Calculated properties

Cu2ZrSe2S (space group C2/m) by DFT (r2SCAN) → nearest neighbours (Cu–S) 2.24 Å, nearest neighbours (Cu–Se) 2.38 Å, nearest neighbours (Zr–Se) 2.59 Å